First-principles data

Crystal  Space group  Theory  Result
Ga2Ag2SeSTe2  No. 5  WC  ΔH_f -0.31 eV per atom
BiZnCu  No. 216  HSE06 hybrid DFT  min. optical phonon freq. at Γ (imag. as negative) 86.02 cm⁻¹